We ran r2SCAN meta-GGA on Ga$_5$CoU (space group P4/mmm, No. 123) and found that its density of states at the Fermi energy including spin-orbit interaction is 0.46 per eV per atom. When Au$_2$NaSb$_2$ (space group C2/m, No. 12) is calculated with r2SCAN+rVV10, the density of states at the Fermi energy including spin-orbit interaction is 0.22 per eV per atom. We ran r2SCAN meta-GGA on RhThLiGe$_2$ (space group I$\bar{4}$m2, No. 119) and found that its density of states at the Fermi energy including spin-orbit interaction is 0.52 per eV per atom. When BiGa$_2$Ag$_2$ (space group I4/mmm, No. 139) is calculated with r2SCAN meta-GGA, the density of states at the Fermi energy including spin-orbit interaction is 0.39 per eV per atom.